DFT results

crystal & system & theory & remark & ionisation energy [eV] \\
\hline
Mg2SiSe6S & two-dimensional (2D) nanosheet & PBE & doubtful & 6.02 \\
Al5Ga3Te4Se4 & two-dimensional (2D) nanosheet, +1.6% biaxial strain in its plane & PBEsol & doubtful & 5.37 \\
BiSbS3 & two-dimensional (2D) nanosheet, +2.4% biaxial strain in its plane & PBE & - & 6.29 \\
TiSn2Se6 & two-dimensional (2D) nanosheet & HSE06 & doubtful: the result may owe much to the strain of another method's geometry & 6.02 \\